B2 C1 Lu1 Ni2 (I4/mmm), (110)-plane biaxial strain: +3.6% by PBEsol -> density of states within about 0.2 eV of the Fermi level 0.489 states/eV per atom, energy relative to the unstrained cell 34.20 meV/atom, mean in-plane stress, positive in tension 14.32 GPa